Computed values

monoclinic Hf3VS2Se6 (Cm) by r2SCAN+D3(BJ) → unit-cell parameter a 13.66 angstrom, length of lattice vector b 3.679 angstrom, unit-cell parameter c 12.57 angstrom
monoclinic Pd2CoCuO4 (P2/m) by DFT-HSE06 → calculated bandgap 0.0 eV